Computed values

Compound & System & Method & Remark & net growth per cycle of cobalt at a deposition temperature of 400 °C [atoms/nm²] & net growth per cycle of silicon at a deposition temperature of 400 °C [atoms/nm²] \\
\hline
thermal ALD of CoSi2 on Co/Si-terminated CoSi2(110) from Co(acac)2, then SiCl4, then H2 & doses: 10 Pa for 2 s then 100 Pa for 10 s then 100 Pa for 10 s, with 5 s purges, acac: acetylacetonate & a mean-field microkinetic model on RPBE//rev-vdW-DF2 (worse than guessing on published processes) & this model missed its lab check; the model has no sink for the precursor's carbon, so any that stays limits growth; some by-products' volatility is assumed; saturation is unsure, as dense layers rebuild the surface; no growth of CoSi2; that may be false, as this functional puts deposition too far uphill & 0.00 & 0.00 \\